Simulation summary

AuSrTe3V (#11)
functional: r²SCAN+rVV10
magnetic moment on the vanadium atom: 2.27 Bohr magnetons

Na3PaPu2S6 (#12)
functional: DFT-r2SCAN
magnetic moment on the protactinium atom: 1.03 Bohr magnetons
magnetic moment on the plutonium atom: 4.98 Bohr magnetons

Cl6MnNa2 (#148)
functional: r²SCAN+U+rVV10
magnetic moment on the manganese atom: 3.19 Bohr magnetons
magnetic moment on the chlorine atom: -0.06 Bohr magnetons

FeIn2Sc (#63)
functional: DFT-r2SCAN
magnetic moment on the scandium atom: -0.23 Bohr magnetons
magnetic moment on the iron atom: 2.63 Bohr magnetons